First-principles data

## Al3 Ga4 Sr2 Zn1 [P-4m2], neutral missing strontium atom, 30-atom cell, chemical potentials of the pure elements
r2SCAN results
formation energy E_f: 3.19 eV

## Fe4Co3 [R-3m], (0001) surface, 17.0 Å film
v2-sregTM results
magnetization M: 2.34 Bohr magnetons per atom

## Ga1 Si3 W2 [P4mm]
vdW-DF3-opt1 results
D(E) averaged from about 0.4 eV below to about 0.4 eV above E_F: 0.323 states/eV per atom

## In6 P1 Sb5 [Cm], neutral missing indium atom (site 5 of 6), 36-atom cell, chemical potentials of the pure elements
PBEsol results
remark: doubtful
formation energy E_f: 2.11 eV